First-principles data

At the DFT (LDA) level, hexagonal Ga$_3$Ag$_2$Ba (space group #191) shows a calculated energy gap of 0.00 eV.
According to HSE06+D3(BJ), monoclinic C$_{10}$H$_8$Br$_2$Fe (space group #4) (at 1 GPa) has a minimum optical phonon frequency ω$_{min}$ at the Γ point (imaginary modes negative) of 33.56 cm⁻¹.
According to DFT-PBEsol, monoclinic Mn$_5$B$_2$ (space group #15) has a cell volume per atom of 9.1 A^3/atom.
According to DFT-r2SCAN, rhombohedral AlIn$_6$As$_6$P (space group #160) (-2% biaxial strain in the (0001) plane) has a cell volume per atom of 26.5 A^3/atom.
According to BEEF-vdW, tetragonal Au$_3$RuMg$_4$ (space group #123) has a heat of formation of -0.39 eV atom⁻¹.
According to rVV10, monoclinic C$_6$H$_{12}$N$_2$Te$_4$Sn (space group #15) has a heat of formation of 0.01 eV atom⁻¹.
At the EAM (force field) level, Co3CuNi4 (space group Cm) (remark: without LO-TO splitting) shows a highest-frequency Γ mode without LO–TO splitting of 317 cm⁻¹.
At the HISS level, orthorhombic Ge$_3$Se (space group #63) shows a cell volume per atom of 20.3 A^3/atom.
According to DFT-r2SCAN, SrCoSn2Ge (space group I4mm) has a calculated energy gap of 0.00 eV.
At the MACE-MPA-0 (machine-learned potential) level, orthorhombic SnSrSe$_2$ (space group #26) shows a θ$_D$^el of 195.2 K.
According to DFT-PBEsol, tetragonal Cu$_2$CoMnTe$_4$ (space group #111) has a net spin moment of 0.00 Bohr magnetons per atom.
According to DFT-r2SCAN, monoclinic In$_4$NP$_2$As (space group #6) (-3% biaxial strain in the (100) plane) has a unit-cell parameter a of 6.729 angstrom, a b-axis length of 3.908 angstrom, a c of 6.827 angstrom, a density ρ of 5.644 g cm⁻³, an average nearest-neighbor distance of 2.347 angstrom and a shortest As–neighbor distance in the first coordination shell of 2.575 angstrom.
According to DFT-r2SCAN, hexagonal Pt$_5$Mo (space group #189) (remark: doubtful: it includes the strain energy of another functional's geometry) has a heat of formation of -0.16 eV atom⁻¹.
According to DFT-PBEsol, KLiCdS2 (space group C2/m) has a bulk modulus B of 30 GPa.
According to DFT-r2SCAN, orthorhombic NbGaO$_4$ (space group #30) has a bulk modulus B of 203 GPa.
At the r2SCAN-L level, rhombohedral Al$_5$Mo (space group #167) (remark: doubtful: it includes the strain energy of another functional's geometry) shows a relative energy E$_{rel}$ (reference: P321 structure) of 3.04 meV atom⁻¹.